Formula; Symmetry; Functional; Electrons per atom (filled shells, O 2p); Band centre from the valence band top (filled shells, O 2p) [eV]
ZnCoSi2O6; C2/c; r²SCAN+U; 5.2; -3.58